First-principles data

Calculations on GaPbLi₃Te₄ (P4̄3m) with BLYP yield a frequency of the lowest Γ-point optical mode (negative values denote imaginary frequencies) of 14.05 cm^-1. Calculations on SiGe (Cm) with GFN1-xTB (tight binding) yield a frequency of the lowest Γ-point optical mode (negative values denote imaginary frequencies) of 51.73 cm^-1. Calculations on Al₂Rh₄NbTi (Pmm2) with PET-OMat-S (machine-learned potential) yield a frequency of the lowest Γ-point optical mode (negative values denote imaginary frequencies) of 96.77 cm^-1. Calculations on delafossite LuAgO2 (R-3m) (+1.5% uniaxial strain along [11-20], other dimensions held) with DFT-PBEsol yield a frequency of the lowest Γ-point optical mode (negative values denote imaginary frequencies) of 78.30 cm^-1, an ε_∞ (isotropic average) of 5.329 and a polarization-averaged long-wavelength refractive index of 2.308. Calculations on CaB6 (Pm-3m) with DFT-r2SCAN yield a frequency of the lowest Γ-point optical mode (negative values denote imaginary frequencies) of 139.2 cm^-1. With PET-MAD-S 1.6 (machine-learned potential), we obtain for BaCdSn2 (Amm2) a frequency of the lowest Γ-point optical mode (negative values denote imaginary frequencies) of 18.00 cm^-1. In the lab, unstrained ZrS2 (CdI2 type, P-3m1) shows an electronic permittivity of 9.23 (in the basal plane, 298 K, infrared reflectance). With PBE+D3(BJ), we obtain for ZrS₂ (P3̄m1) (-1.5% (0001) biaxial strain) a frequency of the lowest Γ-point optical mode (negative values denote imaginary frequencies) of 158.1 cm^-1 and an ε_∞ (isotropic average) of 10.79. With PET-OMAD-S (machine-learned potential), we obtain for Zn₅MgTe₆ (Pmm2) a frequency of the lowest Γ-point optical mode (negative values denote imaginary frequencies) of 33.81 cm^-1. With DFT-PBE, we obtain for AuPt (P6̄m2) (+2.25% (0001) biaxial strain) a frequency of the lowest Γ-point optical mode (negative values denote imaginary frequencies) of 40.91 cm^-1. With DFT-PBE, we obtain for spinel Cr₂CdS₄ (+2.25% (001) biaxial strain) a frequency of the lowest Γ-point optical mode (negative values denote imaginary frequencies) of 85.66 cm^-1. With MACE-MPA-0 (machine-learned potential), we obtain for Al₂Ru (I4/mmm) (4 GPa) a frequency of the lowest Γ-point optical mode (negative values denote imaginary frequencies) of 241.7 cm^-1. Calculations on cubic perovskite NiKF₃ (+1.5% (001) biaxial strain) with DFT-PBE (remark: not the ground state) yield a frequency of the lowest Γ-point optical mode (negative values denote imaginary frequencies) of 118.0 cm^-1. Calculations on Y₂Se₂HI (Pmm2) with PET-MAD-S 1.6 (machine-learned potential) yield a frequency of the lowest Γ-point optical mode (negative values denote imaginary frequencies) of 33.33 cm^-1. Calculations on NbTaCN (P3m1) (-3.6% (101̄0) biaxial strain) with DFT-r2SCAN yield a frequency of the lowest Γ-point optical mode (negative values denote imaginary frequencies) of 109.7 cm^-1. With MACE-MPA-0 (machine-learned potential), we obtain for CuNi₂Rh (Cmmm) a frequency of the lowest Γ-point optical mode (negative values denote imaginary frequencies) of 93.16 cm^-1. Calculations on L12 Al₃Li (-0.75% strain applied along the [111] axis) with CHGNet 0.3.0 (machine-learned potential) yield a frequency of the lowest Γ-point optical mode (negative values denote imaginary frequencies) of 149.8 cm^-1.